First-principles data

Within r2SCAN on r2SCAN+rVV10 geometries, an N atom (in C16H41HfN4; bonded to H, 2 C and Hf) of reacted Hf(NEt2)4 (turned into C16H41HfN4 (with H from the slab, on O)) on hydroxylated (-111) surface of monoclinic HfO<sub>2</sub> with 2.3 terminal and 2.3 bridging OH groups per nm² (adsorbed at an areal density of 0.57/nm²) (remark: other products may be lower) is found to have a Bader charge of N (ground state) of -1.18 e, a Bader charge of N (with the core hole, counting its charge) of -1.20 e and an adsorbate's gain of Bader electrons with the core hole (which overstates the charge transfer) of 0.10.

A substitutional Hf impurity at the Al site paired with a substitutional F impurity at the O site in corundum (Al<sub>2</sub>O<sub>3</sub>) (charge +1, spin 1/2, about C1 symmetry, nucleus: F with 2 Al at 1.77 to 1.96 Å and 1 Hf at 2.10 Å, part of the defect, 2.1 Å from the atom with the most spin) was studied in DD-PBE0 on HSE06 geometries, where its isotropic ¹⁹F hyperfine coupling a equals 307 MHz, its axial ¹⁹F hyperfine coupling b (A∥ = a + 2b) equals 80.0 MHz and its net spin on the atom (in its Voronoi cell) equals 0.099 electrons.

A substitutional Hf impurity at the Ga site paired with a substitutional Ca impurity at the Ga site in beta-Ga<sub>2</sub>O<sub>3</sub> (most stable geometry for each charge state) was studied in DD-r2SCAN (remark: not checked against measurements), where its transition level above valence band (+1/0) equals 1.25 eV, its pressure coefficient of the transition level's height above the valence band (+1/0) equals -6 meV/GPa and its pressure coefficient of the transition level's depth below the conduction band (+1/0) equals 51 meV/GPa.

Within LC-ωPBE-D3(BJ)/SMD//B3LYP-D4, the aqueous cleavage of the Sn-O bond of Sn(CH3)2(OH)-OSn(OH)2CH3 (a cluster model of a tin-oxo resist) by HF (3 further explicit waters, etchant at 1 mol/L, a path on which the metal first binds the new group) (remark: this method missed its lab check; the change with temperature is unreliable; the metal has fewer neighbors than in many solids, so may react far more easily than its film; the metal may hold too few waters; ωB97M-V's barriers on metals are below measured ones; forms with a further bridge, which can be much lower, were left out) is found to have a log10 of the Eyring rate per bond in s⁻¹ (80 °C, 1 mol/L of etchant) of 8.9.

Within HSE06 hybrid DFT, an added N atom (bonded to 3 Al at 1.80 to 1.82 Å; 1.8 Å into the amorphous Al2O3 from the interface) at an O vacancy with added N (charge -1; 1.8 Å into the amorphous Al2O3 from the interface) in a stack of amorphous Al2O3 on amorphous InGaZnO4 (remark: one small model of the interface) is found to have an intrinsic-atomic-orbital (IAO) charge of N (ground state) of -1.15 e.

Within r2SCAN+rVV10, one H2 molecule in silicon-rich hydrogenated amorphous silicon nitride (SiN:H) with 13% H (modelled as Si52N56H16) (at one cell's lowest site, centred 2.09 Å from the nearest atom of the undisturbed glass, closest contact H to H 2.10 Å, at rest) (remark: the glass is a bond-switching model) is found to have a harmonic wavenumber of the guest with the glass held still (highest mode) of 4380 cm-1, a harmonic wavenumber of the guest with the glass held still (2nd highest mode) of 510 cm-1, a harmonic wavenumber of the guest with the glass held still (3rd highest mode) of 320 cm-1, a harmonic wavenumber of the guest with the glass held still (4th highest mode) of 300 cm-1, a harmonic wavenumber of the guest with the glass held still (5th highest mode) of 230 cm-1 and a harmonic wavenumber of the guest with the glass held still (6th highest mode) of 120 cm-1.

Within scalar-relativistic r2SCAN, an isolated pair of neutral Re and Ir atoms (lowest electronic state found) is found to have a highest occupied orbital energy (1 Å apart) of -4.24 eV, a highest occupied orbital energy (1.1 Å apart) of -4.47 eV, a highest occupied orbital energy (1.2 Å apart) of -4.18 eV, a highest occupied orbital energy (1.3 Å apart) of -3.55 eV, a highest occupied orbital energy (1.4 Å apart) of -3.60 eV and a highest occupied orbital energy (1.5 Å apart) of -3.65 eV.

Within r2SCAN+rVV10, Sn on Mo's site in 2H-MoTe2 (space group P63/mmc) (remark: the spin is unsure) is found to have a unpaired electrons (charge -1) of 1, a unpaired electrons (charge -2) of 0.0 and a local moment on the Sn atom (charge -1, in its PAW sphere) of 0.00 μB.